Crystal, Symmetry, System, Functional, Remark, Result
Mn6Zn2CN, "P4/mmm, no. 123", -, DFT-r2SCAN, -, volume 12.6 Å³ per atom
LiLaAs, "P-6m2, no. 187", -, r2SCAN+rVV10, -, shear modulus 47 GPa; Young's modulus 114 GPa
ZnMnSn2O6, R3, -, DFT-r2SCAN, -, shear modulus 52 GPa; Young's modulus 140 GPa
Ti9O17, "P-1, no. 2", -, r2SCAN+U, -, bulk modulus 205 GPa
CdIn2GeAs4(102) slab, "I-4, no. 82", -, RPBE, relaxed again to a volume 9% larger than its try's, adsorption energy of H by RPBE 0.24 eV
MgNb2O6, P21/c, (11-2) surface, DFT-r2SCAN, perhaps lowered by a distortion, surface energy 1.00 J/m²
ordered Cs0.75K0.25, "P6_3/mmc, no. 194", -, r2SCAN+rVV10, -, volume 104.6 Å³ per atom
MgNiAl4, "Pmma, no. 51", -, DFT-r2SCAN, -, net moment 0.00 μB per atom
ordered In0.5GaAl0.5O3, "C2/c, no. 15", -, DFT-r2SCAN, -, "density-of-states mass of the electrons 0.29 mₑ; density-of-states mass of the holes 5.93 mₑ; electrons' least distance to the next band, among the states near their edge 3.33 eV; electron mass in the lightest direction 0.28 mₑ; electron mass in the heaviest direction 0.31 mₑ; distance from the electrons' edge to the other spin's 0.00 eV"
pyrochlore Ca2Ir2O7(111) slab, -, -, r2SCAN+rVV10, -, surface energy 1.50 J/m²
Y2TeS2(011) slab, "Immm, no. 71", -, r2SCAN+rVV10, -, ionization potential 5.93 eV
spinel magnesium orthogermanate, -, -, DFT-r2SCAN, -, net moment 0.00 μB per atom
TaNi3Pt4, "I4/mmm, no. 139", -, DFT-r2SCAN, -, energy of formation -0.40 eV per atom
Sr7CdTi12O32, "Cm, no. 8", -, DFT-HSE06, -, calculated band gap 4.44 eV
ZnAlAsS, R3m, -, r2SCAN+rVV10, -, density 3.93 g/cm³; energy above competing phases 2 meV/atom; cohesive energy 3.67 eV/atom
SrThO3, Pnma, -, DFT-r2SCAN, -, net moment 0.00 μB per atom
In6Al7, "R-3m, no. 166", -, DFT-r2SCAN, -, net moment 0.00 μB per atom
Dy4Te3S4, "C2/m, no. 12", -, r2SCAN+rVV10, -, density 6.43 g/cm³; energy above competing phases -3 meV/atom
Y5Si4, P21/c, (100) surface, DFT-r2SCAN, "on (100), next to Si and Y", barrier to splitting gaseous N2 in r2SCAN 0.03 eV; energy of N2's fragments side by side in r2SCAN -2.86 eV
LuNiO3, Pnma, -, r2SCAN+rVV10, -, density 9.26 g/cm³; energy above competing phases -41 meV/atom; cohesive energy 6.18 eV/atom
β-indium sulfide, -, -, "G₀W₀@r2SCAN, before the exciton", -, "calculated band gap by G0W0, before the exciton 2.07 eV"
Tl2PbW2O8, "R-3m, no. 166", -, r2SCAN+rVV10, -, calculated band gap 3.82 eV
Ba7Nb4MoO20, "P3m1, no. 156", -, DFT-r2SCAN, -, energy of formation -3.11 eV per atom
Ti8C7N, Fm-3m, -, DFT-r2SCAN, -, bulk modulus 269 GPa
Gd2Pd2Cd(201) slab, "P4/mbm, no. 127", -, DFT-r2SCAN, -, adsorption energy of H by r2SCAN -0.55 eV; adsorption energy of CO by r2SCAN -1.249 eV; adsorption energy of H less that of CO by r2SCAN 0.70 eV
AgAu5Ga(113) slab, "P4/mmm, no. 123", -, DFT-r2SCAN, -, surface energy 0.88 J/m²
double perovskite barium indium tantalate, -, -, DFT-HSE06, -, volume 14.2 Å³ per atom
LiGaPo2, I-42d, -, DFT-r2SCAN, -, volume 33.1 Å³ per atom
ZrZn3(10-10) slab, "P6_3/mmc, no. 194", -, RPBE, -, adsorption energy of H by RPBE -0.21 eV
antiperovskite Co3CuN(100) slab, -, -, RPBE, -, adsorption energy of H by RPBE -0.50 eV; adsorption energy of N by RPBE -0.52 eV; adsorption energy of H less that of N by RPBE 0.018 eV
SmFeSi, P4/nmm, -, DFT-r2SCAN, -, energy of formation -0.52 eV per atom
Ni2CuB(112) slab, "C2/m, no. 12", without spin polarization, RPBE, -, work function 4.87 eV